Simulation summary

| Formula | Space group | Method | Formation energy per atom [eV atom⁻¹] |
|---|---|---|---|
| ZrSnSe4 | #164 | PBE+D3(BJ) | -0.85 |